Simulation summary

## Ag₂CdGeSSe₃ [Cm]
PET-OMAD-S+D3(BJ) (machine-learned potential) results
remark: without LO-TO splitting
top zone-centre optical mode: 356 1/cm

## Rh₈Li₃ZnGe₄ [I4/mmm]
MACE-MPA-0 (machine-learned potential) results
remark: without LO-TO splitting
top zone-centre optical mode: 421 1/cm